{"compound": "a-InGaZnO4 obtained at a quenching rate of 3 K ps⁻¹", "system": "In atom (bonded to 6 O at 2.07 to 2.42 Å), pristine, quenched model 4", "method": "DFT-r2SCAN", "remark": "such values missed their lab check, which had only other elements; a learned potential made the glass", "quadrupole coupling C_Q of ¹¹⁵In [MHz]": -252, "field-gradient asymmetry η": 0.36}